DFT results

## Y8MnAl7O24 in P-1
r2SCAN0 results
theoretical density: 5.48 g/cm^3
energy relative to competing phases: 12 meV/atom

## YFe4Al8(100) surface in I4/mmm
RPBE results
DFT (RPBE) adsorption energy for H*: -0.53 eV
OH adsorption energy (RPBE): -1.04 eV
H adsorption energy minus OH adsorption energy (RPBE): 0.51 eV

## LaY3S6 in P21/m
DFT (r2SCAN) results
calculated energy band gap: 1.42 eV

## CaGdO2 in R-3m
BEEF-vdW results
calculated energy band gap: 0.00 eV